First-principles data

| crystal | system | functional | remark | result |
|---|---|---|---|---|
| hexagonal 2H-MoSe<sub>2</sub> (P63/mmc) with Se sites 1% occupied by As (3.2×10²⁰ dopants/cm³) | bulk layered phase, periodic dopants (q = 0), cell fixed to the undoped r2SCAN+rVV10 lattice | r²SCAN+rVV10 | not checked against measurements | mean linear lattice strain if the cell were freed -0.082 %; lattice strain along c if the cell were freed -0.424 %; lattice strain perpendicular to c if the cell were freed 0.089 %; linear lattice strain per dopant density -2.54 Å³; calculated change in the band gap from the dopants' lattice strain alone -0.023 eV |
| In-doped Ge (Fd-3m, 8.1×10²⁰ cm⁻³, 1.85 at.% substitutional In) | periodic charge-neutral doping, pristine r2SCAN lattice constants | DFT-r2SCAN | - | mean linear lattice strain if the cell were freed 0.305 %; linear lattice strain per dopant density 3.77 Å³ |
| InGaZnO<sub>4</sub>:La (R3m, 25% substitution on the In site, [La] = 3.1×10²¹ cm⁻³) | Ga and Zn occupying separate layers, ordered neutral dopants, lattice vectors from the r2SCAN-relaxed undoped crystal | DFT-r2SCAN | not checked against measurements | mean linear lattice strain if the cell were freed 1.116 %; lattice strain along c if the cell were freed -0.524 %; lattice strain perpendicular to c if the cell were freed 1.937 %; linear lattice strain per dopant density 3.64 Å³; calculated change in the band gap from the dopants' lattice strain alone -0.088 eV |
| InGaZnO4 (R3m) with Ti on 6.25% of the In sites (7.7×10²⁰ cm⁻³) | crystal with Ga and Zn in separate layers, periodic array of neutral dopants, at the undoped r2SCAN lattice | DFT-r2SCAN | not checked against measurements | mean linear lattice strain if the cell were freed -0.047 %; lattice strain along c if the cell were freed 0.101 %; lattice strain perpendicular to c if the cell were freed -0.121 %; linear lattice strain per dopant density -0.61 Å³; calculated change in the band gap from the dopants' lattice strain alone 0.002 eV |
| SiGe (F-43m) with P on 6.25% of the Ge sites (1.5×10²¹ cm⁻³) | ordered alloy, periodic array of neutral dopants, at the undoped r2SCAN lattice | DFT-r2SCAN | not checked against measurements; rough, as the carriers share unlike valleys | mean linear lattice strain if the cell were freed -0.355 %; linear lattice strain per dopant density -2.42 Å³; calculated change in the band gap from the dopants' lattice strain alone -0.016 eV |
| bulk ZnO (P63mc) in which lanthanum occupies 2.78% of the zinc positions (impurity density 1.2×10²¹ cm⁻³) | periodic charge-neutral doping, pristine r2SCAN lattice constants | DFT-r2SCAN | not checked against measurements | mean linear lattice strain if the cell were freed 0.688 %; lattice strain along c if the cell were freed 0.544 %; lattice strain perpendicular to c if the cell were freed 0.760 %; linear lattice strain per dopant density 5.85 Å³; calculated change in the band gap from the dopants' lattice strain alone -0.028 eV |
| InP (F-43m) with Si replacing 3.12% of the P atoms (6.1×10²⁰ cm⁻³) | ordered neutral dopants, lattice constants fixed at pristine r2SCAN+rVV10 values | DFT-r2SCAN | not checked against measurements | mean linear lattice strain if the cell were freed 0.078 %; linear lattice strain per dopant density 1.27 Å³; calculated change in the band gap from the dopants' lattice strain alone -0.014 eV |
| SiGe (F-43m) with C replacing 3.7% of the Ge atoms (8.7×10²⁰ cm⁻³) | long-range-ordered alloy, regularly spaced neutral dopants, constrained to the pristine r2SCAN cell | DFT-r2SCAN | not checked against measurements | mean linear lattice strain if the cell were freed -0.758 %; linear lattice strain per dopant density -8.73 Å³; calculated change in the band gap from the dopants' lattice strain alone -0.035 eV |
| Zn-substituted InAs (F-43m, In-site dopant fraction 6.25%, dopant concentration 1.1×10²¹ cm⁻³) | ordered neutral dopants, lattice constants fixed at pristine r2SCAN+rVV10 values | DFT-r2SCAN | not checked against measurements | mean linear lattice strain if the cell were freed -0.507 %; linear lattice strain per dopant density -4.57 Å³; calculated change in the band gap from the dopants' lattice strain alone 0.084 eV |
| InAs (F-43m) with B on 3.12% of the In sites (5.6×10²⁰ cm⁻³) | periodic array of neutral dopants, at the undoped r2SCAN+rVV10 lattice | DFT-r2SCAN | not checked against measurements | mean linear lattice strain if the cell were freed -0.660 %; linear lattice strain per dopant density -11.88 Å³; calculated change in the band gap from the dopants' lattice strain alone 0.109 eV |
| tellurium-doped 3C-SiC (F-43m) with [Te_C] = 4.5×10²⁰ cm⁻³ (0.926% of that sublattice) | periodic charge-neutral doping, pristine r2SCAN lattice constants | DFT-r2SCAN | not checked against measurements | mean linear lattice strain if the cell were freed 0.298 %; linear lattice strain per dopant density 6.66 Å³; calculated change in the band gap from the dopants' lattice strain alone 0.006 eV |
| 3C-SiC (F-43m) with Al on 0.926% of the C sites (4.5×10²⁰ cm⁻³) | periodic array of neutral dopants, at the undoped r2SCAN lattice | DFT-r2SCAN | not checked against measurements | mean linear lattice strain if the cell were freed 0.276 %; linear lattice strain per dopant density 6.15 Å³; calculated change in the band gap from the dopants' lattice strain alone 0.005 eV |